First-principles data

## Si-H bond cleavage in Si(SiH3)3-H (Si cluster model) by aqueous F⁻, 3 further explicit waters, etchant at 1 mol/L, direct path with no adduct
ωB97M-V/SMD//B3LYP-D4 results
remark: this method missed its lab check
Gibbs energy barrier at 25 °C (largest rise from the reactants or any minimum reached first): 129.8 kJ/mol
log10 of the Eyring rate per bond in s⁻¹ (25 °C, 1 mol/L of etchant): -9.9
log10 of the second-order Eyring rate constant per bond in L mol⁻¹ s⁻¹ (25 °C, dilute limit): -9.9

## free-standing (001) slab of monoclinic (P21/c) HfO2 with 2 cation layers, bare
PBEsol on r2SCAN+rVV10 geometries results
remark: not checked against measurements; it may have no barrier to the lower form; only metastable
surface energy (mean of both faces): 1.91 J/m²
energy relative to the bulk monoclinic (P21/c) phase: 1567.1 meV per cation
magnitude of the difference between its faces' vacuum levels: 0.05 eV

## gas-phase dissociative ionization e⁻ + MoCpH(CO) → MoH(CO)⁺ + Cp + 2 e⁻
PBE0-D3(BJ)//ωB97X-D3(BJ) results
remark: not checked against measurements
thermochemical threshold energy at 0 K: 11.00 eV

## low-density a-InGaZnO4 (ρ = 5.24 g/cm³), Zn atom (bonded to 4 O; to 5 O without the defect; 2.44 Å from the defect) at an O vacancy holding one H (charge +1; as H on metal; the missing O was bonded to 2 In and 2 Zn; nearest metals Zn at 1.7 Å, In at 2.3 Å, Zn at 2.4 Å, In at 2.8 Å and Zn at 4.3 Å)
LAK on r2SCAN geometries results
remark: such values missed their lab check; a learned potential made the glass; includes a lasting rearrangement of the glass
quadrupole coupling C_Q of ⁶⁷Zn: -26.4 MHz

## amorphous indium gallium zinc oxide with an atomic ratio of In:Ga:Zn = 1:3:2, O atom (bonded to 1 In, 1 Ga and 1 Zn; 3.05 Å from the defect) at an O vacancy (charge +2; the missing O was bonded to 1 In, 1 Ga and 1 Zn; nearest metals Zn at 2.4 Å, In at 2.5 Å, Ga at 2.8 Å, Zn at 3.1 Å and Zn at 3.3 Å)
DFT-r2SCAN results
remark: not checked against measurements; a learned potential made the glass; without the cell's charged background, about 0.2 eV higher per unit of positive charge; with the core hole its sign may differ
initial-state O 1s binding-energy shift (relative to its element's mean in the defect-free film): -0.06 eV
initial-state O 1s binding-energy shift (relative to the same atom without the defect): 0.01 eV

## SrHfO3 in the perovskite structure with 1 Ga and 1 F substituting for Hf and O, respectively, per 8 f.u., lowest arrangement found, stress-free, space group P1
r2SCAN+rVV10 results
remark: not checked against measurements
calculated band gap: 4.72 eV

## gas-phase dissociative ionization e⁻ + BH2(OSiMe3) → BH(OSiMe3) + H⁺ + 2 e⁻
r2SCAN-D4//ωB97X-D3(BJ) results
remark: not checked against measurements
thermochemical threshold energy at 0 K: 17.74 eV

## benzotriazole adsorbed on bare W(110), coverage 0.88 per nm², intact
rev-vdW-DF2 results
shortest bond from adsorbate C to surface W: 2.21 Å

## tetragonal (P42/nmc) phase of ZrO2 doped with Cr on 6.25% of cation sites, with 1.56% of the O sites vacant for charge compensation, stress-free, one quasi-random Zr30Cr2O63 cell
r2SCAN+rVV10 results
remark: not checked against measurements
calculated band gap (counting any defect levels): 1.90 eV

## Ba-doped antipolar orthorhombic Pbca ZrO2 with 3.12% Ba on the cation sites and 1.56% charge-compensating O vacancies on the O sites, clamped to the polar phase's (001) plane at +3% biaxial strain, in its own lowest orientation, one quasi-random Zr31BaO63 cell
DFT-PBEsol results
remark: not checked against measurements
shortest edge of the pseudocubic cell: 4.913 Å
middle edge of the pseudocubic cell: 5.204 Å
longest edge of the pseudocubic cell: 5.434 Å

## Cl/Si(100)-(2×1) at one Cl per dimer atom, HfCl4 adsorbed, 1.18 nm² cell, gas at 10 Pa
transition-state theory on r2SCAN+rVV10 results
remark: not checked against measurements
log10 of the equilibrium fractional coverage by the intact molecule, ignoring reactions (250 °C): -9.8

## amorphous-phase Si4O5N2, one triplet O2 molecule
r2SCAN on r2SCAN+rVV10 geometries results
remark: not checked against measurements; a learned potential made the glass; the search can miss sites where the gas takes an electron or reacts
solution energy at the lowest site (from the free gas, negative if bound, median over 5 cells): 0.02 eV

## the reaction CH2CC* → CH2* + C2* on N-terminated ε-TaN(10-11)
harmonic transition-state theory on RPBE//rev-vdW-DF2 results
log10 of the forward rate constant in s⁻¹ (200 °C): -1.7
log10 of the forward rate constant in s⁻¹ (300 °C): 0.9
log10 of the forward rate constant in s⁻¹ (400 °C): 2.8
log10 of the backward rate constant in s⁻¹ (300 °C, per site at unit coverages): 0.9

## gas-phase dissociative electron attachment e⁻ + Mo(NtBu)2(OH) → Mo(NtBu)2⁻ + OH
PBE0-D3(BJ)//ωB97X-D3(BJ) results
remark: not checked against measurements
thermochemical threshold energy at 0 K: 3.41 eV

## splitting of surface-bound SiH3I into adsorbed SiH3 and one iodine adatom on the silicon-terminated (111) face of C54-structure TiSi2 precovered with 15.4 extra silicon atoms per square nanometer, 1.36 nm² cell
r2SCAN+rVV10//rev-vdW-DF2 results
remark: the same calculation in rev-vdW-DF2 missed its lab check on clean surfaces' barriers; the surface itself rearranges; the layer rearranges into a lower form than its reference; the layer is metastable
reverse activation barrier from the separately adsorbed products: 2.05 eV

## low quartz (SiO2), H substitutional on O
DFT-r2SCAN results
distance from the H atom to its nearest neighbour, Si (charge 0): 1.52 Å
displacement of the H atom from the lattice site (charge 0): 0.24 Å
distance from the H atom to its nearest neighbour, Si (charge -1): 1.53 Å
displacement of the H atom from the lattice site (charge -1): 1.44 Å

## reaction Ru(EtCp)2* → Ru(cyclo[C(CHCH3)CHCHCHCH])(EtCp)* + H* on Ru(0001) precovered with 7.5 O per nm², 1.59 nm² cell
r2SCAN+rVV10//rev-vdW-DF2 results
remark: the same calculation in rev-vdW-DF2 missed its lab check on clean surfaces' barriers; the barrier may be too high, as the path starts above the reactants' lowest state
activation barrier from the adsorbed reactant: 0.93 eV
energy of the transition state less that on the clean surface, both relative to the gas: 0.76 eV

## gas-phase dissociative ionization e⁻ + SiH(OMe) → SiH + OCH3⁺ (rearranged) + 2 e⁻
CCSD(T)//ωB97X-D3(BJ) results
remark: not checked against measurements
thermochemical threshold energy at 0 K: 11.82 eV

## the reaction cyclo[C(CH2CH3)(SiH)CHCHCHCH]* → cyclo[C(CH2CH3)(Si)CHCHCHCH]* + H* on Ni-terminated δ-Ni2Si(100) (axes b < a < c)
rev-vdW-DF2 results
Si-H distance in the transition state (breaking bond): 2.19 Å
magnitude of the transition state's imaginary frequency (rigid slab): 327 cm-1
net Bader charge on the adsorbate in the transition state: 0.02 e
zero-point correction to the forward barrier: -0.04 eV

## solid phase of GeH4, molecular crystal, space group P212121, 4 formula units per primitive cell
rev-vdW-DF2 results
density: 1.830 g/cm³
shortest lattice constant: 4.581 Å
middle lattice constant: 7.408 Å
longest lattice constant: 8.201 Å

## [RuO4]⁻(aq), tetrahedral, doublet
B3LYP-D4/C-PCM with 12 explicit outer waters results
mean bond length from Ru to oxo: 1.723 Å
mean number of hydrogen bonds donated to the outer waters: 0.0
mean number of hydrogen bonds accepted from the outer waters: 5.3

## reaction Si3H8* → SiH3SiH2SiH2* + H* on Si-terminated ZrSi2(021) (axes c < a < b)
rev-vdW-DF2 results
remark: not checked against measurements; a pose with a barely broken bond is lower
reaction energy (each species adsorbed separately): -1.41 eV

## (110)-oriented MgF2 surface, reaction Mg(NMe2)* + F* + HNMe2(g) → Mg(NMe2)2* + HF(g) at a top Mg atom (originally bonded to 5 F), 1.58 nm² cell
ωB97M-V//r2SCAN+rVV10 results
remark: not checked against measurements; a state may be metastable
reaction energy of the ligand's uptake: 2.75 eV

## single Ag atom on free-standing ML 1T-TiS2 with a top-bottom S vacancy pair at the shortest possible separation
rev-vdW-DF2 on r2SCAN+rVV10 geometries results
remark: the same calculation in r2SCAN+rVV10 missed its lab check; the empty opening is metastable
binding energy (at its deepest site, against the free atom, positive if bound): 2.22 eV
energy relative to the free atom (at the transition state for passing through): -1.13 eV
energy relative to an adatom on the pristine sheet (at its deepest site): -0.34 eV
energy relative to an adatom on the pristine sheet (at the transition state for passing through): 0.74 eV

## B3 AlAs, complex of an Al vacancy defect and an As vacancy defect, in its lowest form at each charge
DFT-r2SCAN results
remark: not checked against measurements
relaxation volume (charge +1, Fermi level at the valence band top): 2.9 Å³
relaxation volume (charge +1, Fermi level at the conduction band bottom): -0.3 Å³
slope of the formation energy with tensile biaxial strain in the (001) plane (charge +1, Fermi level at the valence band top, minimum over orientations): -50 meV/%
slope of the formation energy with tensile biaxial strain in the (001) plane (charge +1, Fermi level at the valence band top, maximum over orientations): 4 meV/%
slope of the formation energy with tensile strain under uniaxial stress along [110] (charge +1, Fermi level at the valence band top, minimum over orientations): -48 meV/%
slope of the formation energy with tensile strain under uniaxial stress along [110] (charge +1, Fermi level at the valence band top, maximum over orientations): 9 meV/%

## loss of SiH3O from gas-phase TaCl4(OSiH3)⁺ to form TaCl4⁺
ωB97M-V//ωB97X-D3(BJ) results
remark: not checked against measurements
dissociation energy at 0 K: 2.03 eV

## gas-phase dissociative electron attachment e⁻ + GeCl3(OiPr) → GeCl3 + OiPr⁻
r2SCAN-D4//ωB97X-D3(BJ) results
remark: not checked against measurements
thermochemical threshold energy at 0 K: 1.78 eV

## YAl3N4 [Cm], interstitial P, an ordered alloy
DFT-r2SCAN results
remark: this charge state isn't settled
distance from the P atom to its nearest neighbour, N (charge 0): 1.68 Å
distance from the P atom to its nearest neighbour, N (charge -1): 1.67 Å

## gas-phase bond fission of CFClBr2 yielding CFClBr + Br
r2SCAN-D4//ωB97X-D3(BJ) results
remark: not checked against measurements
bond dissociation energy at 0 K: 2.38 eV

## oxygen vacancy near the Al2O3/GaN(0001) interface, 3.2 Å into the amorphous Al2O3 from interface 2, the N face, (000-1), of GaN against Al2O3, at a site bonded to 3 Al, Fermi level at the VBM of GaN, against O2 molecules
HISS results
remark: one site in one model; includes a wider rearrangement of the stack; not converged with the cell's size; a lower structure may be missing; not checked against measurements
formation energy (charge +2): -0.08 eV

## gas-phase abstraction Ru(EtCp)(dmpd) + CH3 → Ru(cyclo[C(CHCH3)CHCHCHCH])(dmpd) + CH4, dmpd: 2,4-dimethylpentadienyl
ωB97M-V//ωB97X-D3(BJ) results
Eckart tunneling factor at the highest transition state (100 °C): 9.2
Eckart tunneling factor at the highest transition state (200 °C): 3.7
Eckart tunneling factor at the highest transition state (300 °C): 2.4
Eckart tunneling factor at the highest transition state (400 °C): 1.9

## free-standing (110) slab of tetragonal (P42/nmc) ZrO2 with 2 cation layers, indexed on a 3.6 × 3.6 × 5.2 Å cell, with 2 × (O replaced by 2 F) on each face per 26 Å² cell
HSE06 on r2SCAN+rVV10 geometries results
remark: not checked against measurements; the film left that phase as it relaxed, and what it became depends on the search
excess energy per surface area (mean of both faces, relative to the crystal and free HF and H2O at 0 K): -1.485 J/m²
energy relative to the bulk monoclinic (P21/c) phase and free HF and H2O at 0 K: -1130.3 meV per cation
magnitude of the difference between its faces' vacuum levels: 0.00 eV